- H at the fcc Au Σ5 (310)[001] symmetric tilt GB, one impurity atom per 0.54 nm²: GGA-PBEsol (remark: the same calculation in r2SCAN missed its lab check) E_seg at the most stable segregation site, relative to an interstitial site in bulk Au (negative if bound) -0.38 eV